Simulation summary

amorphous Ga-Zn oxide (Ga:Zn = 1:1), O atom (bonded to 2 Ga and 1 Zn; 3.25 Å from the defect) at an O vacancy holding two H (charge 0; as two H on metals; the missing O was bonded to 2 Ga and 1 Zn; nearest metals Ga at 1.8 Å, Ga at 2.1 Å, Zn at 2.1 Å, Ga at 3.5 Å and Zn at 3.7 Å) | DFT-r2SCAN (remark: such values missed their lab check; a learned potential made the glass) | ¹⁷O quadrupole coupling constant (C_Q) 5.00 MHz | electric-field-gradient (EFG) asymmetry η 0.25
gaseous ZnCl(O2CH), name: chloro(formato)zinc | G0W0@ωB97X-D3(BJ)//ωB97X-D3(BJ) | EB of occupied level 1 (numbered from the HOMO, degenerate levels grouped) 11.5 eV
on-surface decomposition Al(CH₃CH(CH₂)CH₃)* → Al* + CH₃CH(CH₂)CH₃* over Al/Ru-terminated RuAl(110) | optB88-vdW//rev-vdW-DF2 (remark: this method puts whole depositions too far uphill) | reaction energy with each species adsorbed separately 0.25 eV
amorphous In-Ga-Zn-O (In:Ga:Zn = 10:1:1), O atom (bonded to 4 In; 3.79 Å from the defect) at interstitial H (charge -1; as a hydroxyl; nearest metals Ga at 2.7 Å, Zn at 2.7 Å, In at 2.8 Å, In at 3.0 Å and In at 3.2 Å) | LAK on r2SCAN geometries (remark: such values missed their lab check; a learned potential made the glass; it may ionize in a larger cell; metals trap two of the electrons, and in HSE06 such forms are almost never as stable as charge +1; includes a lasting rearrangement of the glass) | ¹⁷O quadrupole coupling constant (C_Q) -2.24 MHz
sapphire (Al₂O₃), La–F defect pair (La_Al–F_O), charge 0, spin 1/2, about C1 symmetry, nucleus: O with 4 Al at 1.86 to 1.98 Å, 1.9 Å from the atom with the most spin | r2SCAN on HSE06 geometries (remark: this charge is never the stable one; in a test radical the isotropic part was over 25% off the all-electron value) | ¹⁷O hyperfine coupling (Axx + Ayy + Azz)/3 -59.8 MHz | anisotropic ¹⁷O hyperfine coupling constant b (A∥ = a + 2b) -4.30 MHz
hydroxylated monoclinic ZrO2(-111), with 4.5 bridging OH per nm², C atom (bonded to 3 H and N; one of 8 alike) of intact adsorbed Ti(NMe2)4, coverage 0.75 per nm² | r2SCAN ΔSCF on r2SCAN+rVV10 geometries (remark: its lab check passed, but had no case like this; a bond of the surface opens) | C 1s binding energy (referenced to the vacuum level of the adsorbate-free surface, calibrated to one measured line) 289.99 eV
non-crystalline silicon oxycarbide containing 9 atom % C but no H (simulation cell Si₄₂C₁₀O₆₄), reaction Si-O + CH3OH → Si-OCH3 + H-O of one molecule with one Si-O bond, one representative site, d(Si–O) = 1.63 Å, ∠Si–O–Si = 134°, attacked Si bound to 4 O, leaving O to 2 Si | rev-vdW-DF2 on r2SCAN+rVV10 geometries (remark: barely checked against measurements; the glass is a bond-switching model; probably about 0.2 eV too low, to judge by coupled cluster on molecules) | transition-state energy relative to the gas-phase molecule and pristine glass 1.38 eV | activation energy relative to the molecule's lowest-energy state next to the bond 1.96 eV
transition state of the gas-phase ligand exchange SiH2(CH3)(N(CH3)2) + SiH4 → SiH3N(CH3)2 + SiH3CH3, via the spin-singlet route | ωB97X-D3(BJ) | distance between the Si and C atoms of the bond being made 2.15 Å | Mayer bond order of the forming Si-C bond 0.57